Simulation summary

At the rev-vdW-DF2 level, Co(iPr-amd)2 adsorbed on Co/Si-terminated CoSi(100) precovered with 1.9 N(CH3)2 per nm² (1.56 nm² cell, iPr-amd: N,N'-diisopropylacetamidinate) (remark: close to its periodic image, so may depend on the cell's size) shows a longest intra-adsorbate Co-N bond length of 2.28 angstrom.